* monoclinic HfO₂ [P2₁/c, No. 14], complex formed by a Si-on-Hf substitution and Cu at an interstitial site, charge +2, spin 1/2, about C1 symmetry, nucleus: Hf with 7 O at 2.04 to 2.26 Å, 3.97 Å from the atom with the most spin: HSE06 hybrid DFT net spin on the atom (in its Voronoi cell) 0.003 electrons, net d spin on the atom (in its PAW sphere) 0.002 electrons